CSi3 (P3m1), -2.4% [0001] uniaxial strain | Tersoff (force field) | energy relative to the unstrained cell: 7.720 meV/atom | uniaxial stress, positive in tension: -7.130 GPa
ordered In0.5GaAl0.5O3 (Cm), -1.6% equibiaxial strain in (001) | PBE | energy relative to the unstrained cell: 3.825 meV/atom | mean in-plane stress, positive in tension: -2.704 GPa
ordered ZnS0.5Se0.5 (P3m1), +2% equibiaxial strain in (0001) | LDA | energy relative to the unstrained cell: 7.073 meV/atom | mean in-plane stress, positive in tension: 2.679 GPa
SnGeSi2O8 (Pm), -1% biaxial strain in the (010) plane | SevenNet-0 (machine-learned potential) | energy relative to the unstrained cell: 2.403 meV/atom | mean in-plane stress, positive in tension: -4.098 GPa
CaZn4Cu (Cmmm), -0.75% equibiaxial strain in (001) | PBEsol (remark: doubtful) | energy relative to the unstrained cell: 1.051 meV/atom
B1 LiH, -1% [111] uniaxial strain | LDA | energy relative to the unstrained cell: 0.373 meV/atom | uniaxial stress, positive in tension: -1.076 GPa
zinc blende MgS, -0.75% [111] uniaxial strain | PBE+D3(BJ) | energy relative to the unstrained cell: 0.293 meV/atom | uniaxial stress, positive in tension: -0.557 GPa
Laves phase RbBi2, +2% equibiaxial strain in (001) | PET-OMat-S (machine-learned potential) | energy relative to the unstrained cell: 4.351 meV/atom | mean in-plane stress, positive in tension: 0.879 GPa
TiNb2MoCo8 (P-4m2), +2% equibiaxial strain in (100) | PET-OMat-S (machine-learned potential) | energy relative to the unstrained cell: 11.07 meV/atom | mean in-plane stress, positive in tension: 6.687 GPa
Cd6SeSTe4 (P3), -1.2% [1-100] uniaxial strain | PET-OMAD-S (machine-learned potential) | energy relative to the unstrained cell: 0.529 meV/atom | uniaxial stress, positive in tension: -0.461 GPa
BiSb3Te6 (R3m), +0.5% [1-100] uniaxial strain | SevenNet-l3i5+D3(BJ) (machine-learned potential) | energy relative to the unstrained cell: 0.087 meV/atom | uniaxial stress, positive in tension: 0.171 GPa
ordered W0.5Mo0.5 (Cmmm), +2% equibiaxial strain in (001) | PBEsol | energy relative to the unstrained cell: 17.20 meV/atom | mean in-plane stress, positive in tension: 8.922 GPa
Ti3SiO8 (C2/m), -2% equibiaxial strain in (001) | PBEsol | energy relative to the unstrained cell: 8.990 meV/atom | mean in-plane stress, positive in tension: -7.178 GPa
SnGe7Si4 (Cm), -2.25% biaxial (010) strain at constant perpendicular cell length | GFN1-xTB (tight binding) | energy relative to the unstrained cell: 13.95 meV/atom | mean in-plane stress, positive in tension: -4.322 GPa
W2Mo2S5Se3 (P3m1), -1.5% biaxial strain in the (0001) plane | GFN1-xTB (tight binding) (remark: doubtful: it relaxed to a cell whose proportions differ from the given one's by over 8%) | energy relative to the unstrained cell: 5.067 meV/atom | mean in-plane stress, positive in tension: -3.125 GPa
P-AuBr, -3% [100] uniaxial strain | vdW-DF-cx | energy relative to the unstrained cell: 0.324 meV/atom | uniaxial stress, positive in tension: -0.156 GPa
Cd3MgSn2O8 (Pm), +1% biaxial strain in the (100) plane | PBEsol | energy relative to the unstrained cell: 1.568 meV/atom | mean in-plane stress, positive in tension: 2.280 GPa
Mg2ZnO3 (P-6m2), +1% biaxial strain in the (0001) plane, other dimensions held | rigid-ion Morse (force field) | energy relative to the unstrained cell: 2.215 meV/atom | mean in-plane stress, positive in tension: 3.091 GPa
Sr2SnTiO6 (I4/m), -0.5% equibiaxial strain in (100) | PBEsol | energy relative to the unstrained cell: 0.762 meV/atom | mean in-plane stress, positive in tension: -1.703 GPa
B2 CoGa, +2% equibiaxial strain in (110) | SevenNet-0 (machine-learned potential) | energy relative to the unstrained cell: 7.839 meV/atom | mean in-plane stress, positive in tension: 4.909 GPa
petedunnite (CaZnSi2O6) (C2/c), under +1.5% shear between [100] and [010] | rigid-ion Morse (force field) | energy relative to the unstrained cell: 0.383 meV/atom | shear stress: 0.740 GPa
tetragonal ZrO2, -2.4% biaxial (001) strain at constant perpendicular cell length | rigid-ion Morse (force field) (remark: doubtful) | energy relative to the unstrained cell: 33.61 meV/atom | mean in-plane stress, positive in tension: -21.59 GPa
ordered W0.5Mo0.5O2 (Cmmm), +0.75% [010] uniaxial strain | RPBE (remark: doubtful: it includes the strain energy of another functional's geometry) | energy relative to the unstrained cell: -1.161 meV/atom
Sr3LaTaAl3O12 (Amm2), +1.6% uniaxial strain along [100], other dimensions held | MACE-MPA-0 (machine-learned potential) | energy relative to the unstrained cell: 2.567 meV/atom | uniaxial stress, positive in tension: 4.220 GPa